compound  space group  system  theory  result
Sc3AlN4  Pm-3m  -  DFT (PBE)  maximum zone-centre vibrational frequency of the computational cell 548.4 1/cm; enthalpy of mixing ΔH_mix from the Fm-3m end members ScN and AlN 113.8 meV per atom
tetragonal ordered Ba0.5Sr0.25Ca0.25ZrO3  I4/mmm  -  SevenNet-0 (machine-learned potential)  maximum zone-centre vibrational frequency of the computational cell 813.4 1/cm
monoclinic ordered ZrSn0.5Ge0.5SiN4  Pm  -  MACE-MPA-0+D3(BJ) (machine-learned potential)  maximum zone-centre vibrational frequency of the computational cell 794.7 1/cm
M-YTaO4  -  -  DFT (PBE)  maximum zone-centre vibrational frequency of the computational cell 792.6 1/cm
monoclinic ordered Zn0.5Cd0.5Se0.5Te0.5  Cm  -  PET-MAD-S 1.6 (machine-learned potential)  maximum zone-centre vibrational frequency of the computational cell 207.1 1/cm; enthalpy of mixing ΔH_mix from the P3m1 end members Cd2SeTe and Zn2SeTe 17.71 meV per atom
Nb2ZrSnO8  I-42m  -  MACE-MPA-0 (machine-learned potential)  maximum zone-centre vibrational frequency of the computational cell 612.4 1/cm
triclinic SnPbSi3Ge5  P1  -  GFN1-xTB (tight binding)  maximum zone-centre vibrational frequency of the computational cell 334.1 1/cm
monoclinic Zn2CdHg3S3Te3  Cm  -  DFT (PBEsol)  maximum zone-centre vibrational frequency of the computational cell 294.9 1/cm; enthalpy of mixing ΔH_mix from the R3m end members CdHgSTe and ZnHgSTe -0.633 meV per atom
ZrGeO4  Pmn21  -  MACE-MPA-0 (machine-learned potential)  maximum zone-centre vibrational frequency of the computational cell 926.1 1/cm
Mg3ZnO4  P-43m  -  PET-MAD-S 1.6 (machine-learned potential)  maximum zone-centre vibrational frequency of the computational cell 552.7 1/cm; enthalpy of mixing ΔH_mix from the F-43m end members ZnO and MgO -5.560 meV per atom
monoclinic In3Ga3AlBN8  Cm  -  PET-MAD-S 1.6 (machine-learned potential)  maximum zone-centre vibrational frequency of the computational cell 1030 1/cm
monoclinic SiGeCO6  P2  -  MACE-MPA-0 (machine-learned potential)  maximum zone-centre vibrational frequency of the computational cell 1187 1/cm
Ga6Te3Se2S  -  2D form  DFT (r2SCAN)  maximum zone-centre vibrational frequency of the computational cell 300.3 1/cm
tetragonal ordered Si0.75Ge0.25  P-4m2  -  SevenNet-l3i5 (machine-learned potential)  maximum zone-centre vibrational frequency of the computational cell 441.4 1/cm; enthalpy of mixing ΔH_mix with respect to pure Fd-3m silicon and Fd-3m germanium 7.790 meV per atom
SbI3  -  2D form  DFT (PBEsol)  maximum zone-centre vibrational frequency of the computational cell 181.4 1/cm
Al2Cl5F  -  2D form  DFT (PBE)  maximum zone-centre vibrational frequency of the computational cell 522.6 1/cm
cubic MgO  Fm-3m  -  DFT (PBEsol)  maximum zone-centre vibrational frequency of the computational cell 541.1 1/cm
ZnAl2O4 spinel  Fd-3m  -  DFT (PBE)  maximum zone-centre vibrational frequency of the computational cell 738.4 1/cm
Ba3SrMg2P3Cl3  Cm  -  SevenNet-0 (machine-learned potential)  maximum zone-centre vibrational frequency of the computational cell 426.4 1/cm
trigonal Cu2FI  P3m1  -  DFT (PBEsol)  maximum zone-centre vibrational frequency of the computational cell 379.9 1/cm
tetragonal ordered CaZr0.5Ti0.5O3  I4/m  -  r²SCAN+D3(BJ)  maximum zone-centre vibrational frequency of the computational cell 843.5 1/cm
tetragonal ordered InSb0.25As0.25P0.5  P-42m  -  PBE+D3(BJ)  maximum zone-centre vibrational frequency of the computational cell 293.9 1/cm; enthalpy of mixing ΔH_mix from the P-43m end members In4Sb3As and In4AsP3 27.32 meV per atom
monoclinic ordered Si0.75Ge0.25O2  C2  -  rigid-ion Morse (force field)  maximum zone-centre vibrational frequency of the computational cell 1082 1/cm
rock-salt LiCl  Fm-3m  -  DFT (PBEsol)  maximum zone-centre vibrational frequency of the computational cell 257.4 1/cm
tetragonal ordered Al0.75Ga0.25Te  I-42m  -  DFT (PBEsol)  maximum zone-centre vibrational frequency of the computational cell 300.8 1/cm
cubic CdRh2O4  Fd-3m  -  DFT (PBEsol)  maximum zone-centre vibrational frequency of the computational cell 608.0 1/cm
In2Sc2Se3Te3  Imm2  -  PET-OMat-S (machine-learned potential)  maximum zone-centre vibrational frequency of the computational cell 244.8 1/cm
monoclinic ordered ZnSn0.25Ge0.75O3  Cm  -  rigid-ion Morse (force field)  maximum zone-centre vibrational frequency of the computational cell 1038 1/cm
3C-SiC  -  -  GFN1-xTB (tight binding)  maximum zone-centre vibrational frequency of the computational cell 712.8 1/cm; enthalpy of mixing ΔH_mix with respect to pure Fd-3m carbon and Fd-3m silicon 27.52 meV per atom
Al3Pb  Pm-3m  -  DFT (PBEsol)  maximum zone-centre vibrational frequency of the computational cell 206.7 1/cm; intraband plasma frequency ωp (isotropic average) 11.24 eV; directionally averaged resistivity–mean free path product 5.928 10⁻¹⁶ Ω m²
tetragonal ordered Al0.5Ga0.5N  P4/mmm  -  DFT (PBEsol)  maximum zone-centre vibrational frequency of the computational cell 641.2 1/cm; enthalpy of mixing ΔH_mix from the Fm-3m end members AlN and GaN 35.84 meV per atom
hexagonal ordered AlAs0.75P0.25  P63mc  -  GFN1-xTB (tight binding)  maximum zone-centre vibrational frequency of the computational cell 399.8 1/cm; enthalpy of mixing ΔH_mix from the P63mc end members AlAs and AlP -20.64 meV per atom